Calculated properties

When tetragonal InAgAuPd (P4₂/mmc, no. 131) is calculated with PBEsol, the density of states within about 0.4 eV of the Fermi level is 0.369 states/eV per atom.
We ran r2SCAN+rVV10 on a nickel dopant on a rhodium site in trigonal Sn₂AuRh (P3̄m1, no. 164) (on 1 of 9 sublattice sites) and found that its substitution energy is 0.57 eV.
When Cs2AlH5 (P4/mmm) is calculated with PBEsol, the volume is 18.8 Å³ per atom.
When monoclinic Sn₂GeSi₂(100) (C2/m, no. 12) (hydrogen-terminated film, 10.4 Å thick) is calculated with HSE06, the computed band gap is 0.62 eV.
When a silicon dopant on a carbon site in MAX-phase GaTa₂C (on 1 of 8 sublattice sites) is calculated with r2SCAN+SOC, the density of states within about 0.4 eV of the Fermi level is 0.382 states/eV per atom.
We ran r²SCAN on a neutral carbon vacancy in rhombohedral CoCaC₂O₆ (R3̄, no. 148) (supercell size: 40 atoms) (remark: doubtful: the moment doesn't fit the electron count, so bands are partly filled on this k-mesh) and found that its computed widest gap near the Fermi level is 1.037 eV and its computed gap between filled and empty levels is 0.000 eV.
When the (010) surface of Si3CSn2 (Cm) (7.7 Å film) is calculated with HSE06, the density of states within about 0.2 eV of the Fermi level is 0.410 states/eV per atom.
When the (11-20) surface of Co2PdNi (P-6m2) (5.1 Å film) is calculated with r²SCAN, the surface energy is 1.96 J/m².